crystal, space group, system, functional, volume [Å³ per atom]
tetragonal ZrNbO4, P4/mmm, uniaxial strain ∥ [001]: +1.6%, PET-OMat-S (machine-learned potential), 11.1